Relaxed structures from a DFT study of CH4 adsorbed on Ir(211) precovered with 8.2 CH3 per nm²

They can include metastable forms and reference structures, such as a clean host or a free molecule. Learned potentials proposed many of the starting structures, and made any amorphous part.

A slab (C10H31Ir72), relaxed in rev-vdW-DF2 with the first 36 atoms held:
113
Lattice="10.5678 0 0 -2.1136 10.3543 0 0 0 27.5" pbc="T T F"
Ir 9.511 0.863 6
Ir 7.397 2.589 6
Ir 5.284 4.314 6
Ir 3.17 6.04 6
Ir 1.057 7.766 6
Ir -1.057 9.492 6
Ir 3.523 0 6.788
Ir 1.409 1.726 6.788
Ir -0.705 3.451 6.788
Ir 7.75 5.177 6.788
Ir 5.636 6.903 6.788
Ir 3.523 8.629 6.788
Ir 5.988 0.863 7.575
Ir 3.875 2.589 7.575
Ir 1.761 4.314 7.575
Ir -0.352 6.04 7.575
Ir 8.102 7.766 7.575
Ir 5.988 9.492 7.575
Ir 0 0 8.363
Ir 8.454 1.726 8.363
Ir 6.341 3.451 8.363
Ir 4.227 5.177 8.363
Ir 2.114 6.903 8.363
Ir 0 8.629 8.363
Ir 2.466 0.863 9.151
Ir 0.352 2.589 9.151
Ir 8.806 4.314 9.151
Ir 6.693 6.04 9.151
Ir 4.579 7.766 9.151
Ir 2.466 9.492 9.151
Ir 7.045 0 9.938
Ir 4.932 1.726 9.938
Ir 2.818 3.451 9.938
Ir 0.705 5.177 9.938
Ir -1.409 6.903 9.938
Ir 7.045 8.629 9.938
Ir 9.505 0.847 10.719
Ir 7.384 2.575 10.718
Ir 5.276 4.302 10.709
Ir 3.163 6.024 10.704
Ir 1.039 7.751 10.706
Ir -1.07 9.489 10.715
Ir 3.51 8.613 11.448
Ir 1.39 1.705 11.518
Ir 9.86 3.429 11.488
Ir 7.729 5.165 11.478
Ir 5.631 6.873 11.481
Ir 1.376 10.349 11.483
Ir 5.997 0.877 12.269
Ir 3.875 2.589 12.283
Ir 1.763 4.306 12.278
Ir -0.342 6.048 12.267
Ir 8.103 7.774 12.285
Ir 6.005 9.503 12.277
Ir 8.448 1.733 13.098
Ir 6.331 3.453 13.101
Ir 4.209 5.163 13.108
Ir 2.125 6.91 13.079
Ir -0.008 8.616 13.099
Ir 8.449 10.345 13.1
Ir 4.559 7.754 13.744
Ir 2.464 9.469 13.74
Ir 8.796 4.333 13.76
Ir 2.485 0.831 13.901
Ir 0.315 2.616 13.897
Ir 6.669 6.033 13.891
Ir 4.952 1.688 14.544
Ir 0.735 5.223 14.541
Ir 2.79 3.409 14.598
Ir 9.12 6.824 14.592
Ir 7.008 8.614 14.552
Ir 4.832 10.221 14.6
C 2.398 0.125 15.903
H 9.158 2.093 15.915
C -0.376 2.467 15.899
H 5.122 5.23 15.926
C 6.12 5.683 15.907
H -0.026 9.427 15.905
H 2.701 6.167 16.147
C 1.607 6.243 16.154
H 1.321 7.303 16.161
H 3.379 0.199 16.397
H 0.272 1.774 16.447
C 5.765 2.317 16.355
H 6.863 2.29 16.362
H -0.359 3.443 16.409
H 6.857 5.005 16.357
C 7.503 9.383 16.421
H 9.278 0.063 16.542
H 1.679 0.73 16.465
H 6.093 6.625 16.473
H 5.43 3.333 16.578
H 8.583 9.331 16.588
C 4.392 9.631 16.573
C 2.8 3.397 16.685
C 9.146 6.695 16.679
H 4.694 8.594 16.771
H 3.318 9.723 16.787
H 3.445 4.212 17.05
H -1.102 5.697 17.011
H 1.201 5.738 17.046
H 5.38 1.622 17.12
H 3.178 2.441 17.068
H 1.782 3.555 17.064
H 8.147 6.895 17.079
H -0.715 7.442 17.073
H 6.981 8.744 17.152
H 4.957 10.308 17.234
H 8.091 3.937 18.317
H 8.712 2.279 18.587
C 8.174 3.12 19.043
H 7.169 2.794 19.339
H 8.723 3.469 19.926

A slab (C10H31Ir72), relaxed in rev-vdW-DF2 with the first 36 atoms held:
113
Lattice="10.5678 0 0 -2.1136 10.3543 0 0 0 27.5" pbc="T T F"
Ir 9.511 0.863 6
Ir 7.397 2.589 6
Ir 5.284 4.314 6
Ir 3.17 6.04 6
Ir 1.057 7.766 6
Ir -1.057 9.492 6
Ir 3.523 0 6.788
Ir 1.409 1.726 6.788
Ir -0.705 3.451 6.788
Ir 7.75 5.177 6.788
Ir 5.636 6.903 6.788
Ir 3.523 8.629 6.788
Ir 5.988 0.863 7.575
Ir 3.875 2.589 7.575
Ir 1.761 4.314 7.575
Ir -0.352 6.04 7.575
Ir 8.102 7.766 7.575
Ir 5.988 9.492 7.575
Ir 0 0 8.363
Ir 8.454 1.726 8.363
Ir 6.341 3.451 8.363
Ir 4.227 5.177 8.363
Ir 2.114 6.903 8.363
Ir 0 8.629 8.363
Ir 2.466 0.863 9.151
Ir 0.352 2.589 9.151
Ir 8.806 4.314 9.151
Ir 6.693 6.04 9.151
Ir 4.579 7.766 9.151
Ir 2.466 9.492 9.151
Ir 7.045 0 9.938
Ir 4.932 1.726 9.938
Ir 2.818 3.451 9.938
Ir 0.705 5.177 9.938
Ir -1.409 6.903 9.938
Ir 7.045 8.629 9.938
Ir 9.493 0.849 10.706
Ir 7.385 2.587 10.715
Ir 5.278 4.298 10.719
Ir 3.156 6.026 10.718
Ir 1.049 7.753 10.709
Ir -1.064 9.475 10.704
Ir 1.397 1.71 11.448
Ir 9.83 3.446 11.483
Ir 7.731 5.156 11.518
Ir 5.633 6.881 11.487
Ir 3.502 8.616 11.478
Ir 1.404 10.324 11.481
Ir 5.99 0.871 12.284
Ir 3.892 2.6 12.276
Ir 1.769 4.328 12.269
Ir -0.352 6.04 12.284
Ir 8.103 7.757 12.278
Ir 5.999 9.499 12.267
Ir 0.011 0.007 13.079
Ir 8.447 1.714 13.1
Ir 6.335 3.442 13.1
Ir 4.221 5.184 13.098
Ir 2.104 6.904 13.101
Ir -0.018 8.614 13.107
Ir 2.445 0.851 13.744
Ir 0.351 2.566 13.741
Ir 4.568 7.784 13.759
Ir 8.827 4.283 13.9
Ir 6.654 6.069 13.897
Ir 2.442 9.484 13.892
Ir 0.727 5.141 14.546
Ir 7.076 8.675 14.541
Ir 4.894 1.709 14.55
Ir 2.72 3.319 14.6
Ir 9.13 6.86 14.598
Ir 4.893 10.275 14.592
H 8.448 2.521 15.906
C 8.738 3.579 15.903
H 4.931 5.539 15.918
C 5.961 5.922 15.9
H 0.897 8.677 15.925
C 1.893 9.134 15.907
H 9.777 0.402 16.159
H -1.527 9.617 16.15
C 7.947 9.696 16.154
C 5.398 2.479 16.415
H 9.713 3.674 16.405
H 6.617 5.236 16.447
H 2.636 5.743 16.373
C 1.536 5.768 16.363
H 5.973 6.9 16.408
H 2.631 8.461 16.361
H 5.069 3.516 16.536
H 8.002 4.171 16.457
H 1.859 10.077 16.471
H 6.478 2.419 16.579
C 2.283 2.727 16.572
H 1.199 6.783 16.584
C 9.137 6.849 16.685
C 4.913 10.138 16.679
H 2.582 1.688 16.768
H 1.21 2.822 16.79
H 5.214 9.133 17.009
H 7.537 9.193 17.046
H 6.03 -0.001 17.077
H 7.746 0.517 17.077
H 1.149 5.073 17.125
H -1.058 5.892 17.068
H 8.12 7.012 17.062
H -0.782 7.661 17.051
H 4.873 1.846 17.15
H 2.853 3.4 17.232
H 6.835 3.66 18.971
H 5.811 5.126 19.05
H 7.593 5.274 19.143
C 6.731 4.655 19.42
H 6.682 4.562 20.511

A slab (C10H31Ir72), relaxed in rev-vdW-DF2 with the first 36 atoms held:
113
Lattice="10.5678 0 0 -2.1136 10.3543 0 0 0 27.5" pbc="T T F"
Ir 9.511 0.863 6
Ir 7.397 2.589 6
Ir 5.284 4.314 6
Ir 3.17 6.04 6
Ir 1.057 7.766 6
Ir -1.057 9.492 6
Ir 3.523 0 6.788
Ir 1.409 1.726 6.788
Ir -0.705 3.451 6.788
Ir 7.75 5.177 6.788
Ir 5.636 6.903 6.788
Ir 3.523 8.629 6.788
Ir 5.988 0.863 7.575
Ir 3.875 2.589 7.575
Ir 1.761 4.314 7.575
Ir -0.352 6.04 7.575
Ir 8.102 7.766 7.575
Ir 5.988 9.492 7.575
Ir 0 0 8.363
Ir 8.454 1.726 8.363
Ir 6.341 3.451 8.363
Ir 4.227 5.177 8.363
Ir 2.114 6.903 8.363
Ir 0 8.629 8.363
Ir 2.466 0.863 9.151
Ir 0.352 2.589 9.151
Ir 8.806 4.314 9.151
Ir 6.693 6.04 9.151
Ir 4.579 7.766 9.151
Ir 2.466 9.492 9.151
Ir 7.045 0 9.938
Ir 4.932 1.726 9.938
Ir 2.818 3.451 9.938
Ir 0.705 5.177 9.938
Ir -1.409 6.903 9.938
Ir 7.045 8.629 9.938
Ir 9.51 0.852 10.713
Ir 7.394 2.578 10.706
Ir 5.279 4.314 10.71
Ir 3.167 6.025 10.71
Ir 1.043 7.745 10.714
Ir -1.069 9.49 10.716
Ir 1.389 1.699 11.518
Ir -0.698 3.433 11.482
Ir 7.726 5.171 11.485
Ir 5.62 6.878 11.515
Ir 3.516 8.597 11.475
Ir 1.38 10.339 11.481
Ir 5.988 0.876 12.254
Ir 3.871 2.601 12.268
Ir 1.776 4.305 12.279
Ir -0.341 6.051 12.267
Ir 8.093 7.777 12.284
Ir 5.984 9.492 12.291
Ir 8.474 1.755 13.087
Ir 6.339 3.455 13.077
Ir 4.209 5.157 13.103
Ir 2.113 6.894 13.106
Ir -0.014 8.61 13.105
Ir 8.443 10.335 13.101
Ir 2.45 9.45 13.74
Ir 8.827 4.329 13.761
Ir 2.487 0.823 13.887
Ir 0.337 2.601 13.906
Ir 6.694 6.012 13.895
Ir 4.557 7.756 13.881
Ir 4.94 1.638 14.519
Ir 4.898 10.348 14.497
Ir 2.827 3.384 14.587
Ir 0.696 5.166 14.553
Ir 9.121 6.85 14.59
Ir 7 8.635 14.575
H 5.502 4.598 15.844
C 2.324 0.081 15.873
C -0.257 2.314 15.926
C 6.384 5.248 15.854
C 4.09 7.503 15.926
H -0.668 9.785 15.917
H 9.217 2.215 15.978
H 4.06 6.427 16.12
H 3.109 7.944 16.149
H 1.095 9.837 16.146
H 7.256 4.663 16.179
C 5.999 1.174 16.281
H 0.214 1.399 16.296
H 6.8 0.332 16.381
C 1.29 5.902 16.4
H 0.051 3.165 16.548
H 6.232 6.087 16.543
H 1.081 6.975 16.482
C 7.223 9.367 16.519
H 8.998 0.049 16.636
H 2.225 0.918 16.574
H 2.349 5.726 16.583
H 4.845 7.968 16.571
H 6.498 2.07 16.68
C 3.151 3.357 16.653
C 9.001 6.8 16.675
H 8.276 9.315 16.822
H 5.234 0.783 16.973
H 3.693 2.47 17.003
H 3.714 4.25 16.967
H 9.269 5.797 17.032
H 7.994 7.036 17.025
H 2.157 3.373 17.128
H 0.693 5.351 17.145
H -0.857 7.536 17.087
H 6.63 8.715 17.183
H 1.399 9.397 18.575
H 3.157 9.056 18.679
H 1.975 7.726 18.861
C 2.167 8.787 19.067
H 2.137 8.964 20.148

A slab (C10H31Ir72), relaxed in rev-vdW-DF2 with the first 36 atoms held:
113
Lattice="10.5678 0 0 -2.1136 10.3543 0 0 0 27.5" pbc="T T F"
Ir 9.511 0.863 6
Ir 7.397 2.589 6
Ir 5.284 4.314 6
Ir 3.17 6.04 6
Ir 1.057 7.766 6
Ir -1.057 9.492 6
Ir 3.523 0 6.788
Ir 1.409 1.726 6.788
Ir -0.705 3.451 6.788
Ir 7.75 5.177 6.788
Ir 5.636 6.903 6.788
Ir 3.523 8.629 6.788
Ir 5.988 0.863 7.575
Ir 3.875 2.589 7.575
Ir 1.761 4.314 7.575
Ir -0.352 6.04 7.575
Ir 8.102 7.766 7.575
Ir 5.988 9.492 7.575
Ir 0 0 8.363
Ir 8.454 1.726 8.363
Ir 6.341 3.451 8.363
Ir 4.227 5.177 8.363
Ir 2.114 6.903 8.363
Ir 0 8.629 8.363
Ir 2.466 0.863 9.151
Ir 0.352 2.589 9.151
Ir 8.806 4.314 9.151
Ir 6.693 6.04 9.151
Ir 4.579 7.766 9.151
Ir 2.466 9.492 9.151
Ir 7.045 0 9.938
Ir 4.932 1.726 9.938
Ir 2.818 3.451 9.938
Ir 0.705 5.177 9.938
Ir -1.409 6.903 9.938
Ir 7.045 8.629 9.938
Ir 9.493 0.849 10.706
Ir 7.385 2.587 10.715
Ir 5.278 4.298 10.72
Ir 3.156 6.026 10.718
Ir 1.049 7.753 10.709
Ir -1.064 9.475 10.704
Ir 1.397 1.71 11.448
Ir 9.83 3.446 11.483
Ir 7.73 5.156 11.519
Ir 5.633 6.88 11.488
Ir 3.502 8.616 11.477
Ir 1.404 10.324 11.481
Ir 5.99 0.871 12.284
Ir 3.892 2.6 12.277
Ir 1.769 4.329 12.269
Ir -0.352 6.04 12.284
Ir 8.103 7.757 12.278
Ir 5.999 9.499 12.267
Ir 0.012 0.007 13.079
Ir 8.447 1.714 13.099
Ir 6.335 3.442 13.1
Ir 4.221 5.184 13.098
Ir 2.103 6.904 13.101
Ir -0.019 8.614 13.108
Ir 2.445 0.851 13.745
Ir 0.351 2.566 13.741
Ir 4.568 7.783 13.759
Ir 8.827 4.283 13.901
Ir 6.653 6.068 13.9
Ir 2.443 9.484 13.889
Ir 0.727 5.142 14.546
Ir 7.074 8.674 14.54
Ir 4.895 1.709 14.552
Ir 2.72 3.321 14.598
Ir 9.129 6.859 14.599
Ir 4.893 10.274 14.592
H 8.444 2.518 15.904
C 8.738 3.575 15.903
H 4.935 5.516 15.918
C 5.958 5.917 15.903
H 0.896 8.682 15.923
C 1.894 9.136 15.903
H -1.525 9.617 16.137
C 7.949 9.697 16.149
H 9.779 0.403 16.156
C 5.393 2.468 16.424
H 9.714 3.666 16.403
C 1.533 5.774 16.363
H 2.632 5.752 16.373
H 5.949 6.898 16.404
H 2.631 8.46 16.357
H 8.004 4.168 16.459
H 6.623 5.246 16.459
H 1.864 10.078 16.467
H 6.473 2.408 16.594
C 2.283 2.732 16.57
H 5.062 3.504 16.55
H 1.191 6.787 16.582
C 9.134 6.85 16.685
C 4.914 10.129 16.678
H 2.59 1.697 16.767
H 1.209 2.819 16.785
H -0.787 7.664 17.05
H 5.216 9.124 17.005
H 7.546 9.193 17.044
H 7.746 0.508 17.079
H 1.147 5.077 17.125
H -1.06 5.894 17.069
H 8.116 7.012 17.062
H 3.917 10.343 17.078
H 4.866 1.829 17.152
H 2.846 3.41 17.23
H -0.58 10.263 18.4
H 0.713 9.089 18.801
C 0.172 9.979 19.147
H 2.993 0.451 19.285
H -0.324 9.759 20.099

A slab (C10H31Ir72), relaxed in rev-vdW-DF2 with the first 36 atoms held:
113
Lattice="10.5678 0 0 -2.1136 10.3543 0 0 0 27.5" pbc="T T F"
Ir 9.511 0.863 6
Ir 7.397 2.589 6
Ir 5.284 4.314 6
Ir 3.17 6.04 6
Ir 1.057 7.766 6
Ir -1.057 9.492 6
Ir 3.523 0 6.788
Ir 1.409 1.726 6.788
Ir -0.705 3.451 6.788
Ir 7.75 5.177 6.788
Ir 5.636 6.903 6.788
Ir 3.523 8.629 6.788
Ir 5.988 0.863 7.575
Ir 3.875 2.589 7.575
Ir 1.761 4.314 7.575
Ir -0.352 6.04 7.575
Ir 8.102 7.766 7.575
Ir 5.988 9.492 7.575
Ir 0 0 8.363
Ir 8.454 1.726 8.363
Ir 6.341 3.451 8.363
Ir 4.227 5.177 8.363
Ir 2.114 6.903 8.363
Ir 0 8.629 8.363
Ir 2.466 0.863 9.151
Ir 0.352 2.589 9.151
Ir 8.806 4.314 9.151
Ir 6.693 6.04 9.151
Ir 4.579 7.766 9.151
Ir 2.466 9.492 9.151
Ir 7.045 0 9.938
Ir 4.932 1.726 9.938
Ir 2.818 3.451 9.938
Ir 0.705 5.177 9.938
Ir -1.409 6.903 9.938
Ir 7.045 8.629 9.938
Ir 9.493 0.849 10.706
Ir 7.385 2.587 10.715
Ir 5.278 4.298 10.719
Ir 3.157 6.026 10.718
Ir 1.049 7.753 10.709
Ir -1.064 9.475 10.704
Ir 1.397 1.71 11.448
Ir 9.83 3.446 11.483
Ir 7.731 5.156 11.518
Ir 5.633 6.88 11.488
Ir 3.502 8.616 11.478
Ir 1.404 10.324 11.481
Ir 5.99 0.871 12.284
Ir 3.892 2.6 12.277
Ir 1.77 4.329 12.269
Ir -0.352 6.04 12.284
Ir 8.103 7.757 12.278
Ir 5.999 9.499 12.267
Ir 0.011 0.007 13.079
Ir 8.447 1.713 13.099
Ir 6.335 3.442 13.1
Ir 4.221 5.184 13.098
Ir 2.104 6.904 13.101
Ir -0.018 8.615 13.108
Ir 2.445 0.851 13.744
Ir 0.351 2.566 13.74
Ir 4.568 7.784 13.76
Ir 8.826 4.283 13.901
Ir 6.655 6.068 13.896
Ir 2.442 9.485 13.891
Ir 0.725 5.14 14.545
Ir 7.076 8.675 14.542
Ir 4.895 1.711 14.552
Ir 2.719 3.319 14.6
Ir 9.131 6.86 14.599
Ir 4.893 10.275 14.592
H 8.438 2.522 15.905
C 8.738 3.578 15.903
H 4.935 5.539 15.917
C 5.965 5.923 15.899
H 0.898 8.679 15.927
C 1.894 9.136 15.907
H -1.527 9.617 16.15
H 9.776 0.4 16.16
C 7.947 9.695 16.154
C 5.391 2.482 16.419
H 9.716 3.663 16.401
H 2.638 5.741 16.363
C 1.539 5.769 16.357
H 5.971 6.903 16.403
H 2.634 8.463 16.358
H 5.057 3.518 16.539
H 8.01 4.176 16.461
H 6.62 5.241 16.453
H 1.863 10.079 16.473
H 6.471 2.426 16.587
C 2.279 2.728 16.572
H 1.205 6.785 16.577
C 9.141 6.849 16.685
C 4.918 10.147 16.678
H 2.58 1.69 16.77
H 1.205 2.82 16.787
H -0.781 7.664 17.05
H 5.231 9.148 17.011
H 7.538 9.191 17.047
H 7.742 0.537 17.072
H 1.154 5.076 17.123
H -1.051 5.893 17.069
H 8.123 7.009 17.064
H 3.919 10.353 17.078
H 4.867 1.846 17.152
H 2.845 3.404 17.233
H 3.649 7.281 18.3
H 4.464 5.737 18.701
C 4.27 6.762 19.041
H 5.223 7.293 19.158
H 3.745 6.737 20.003
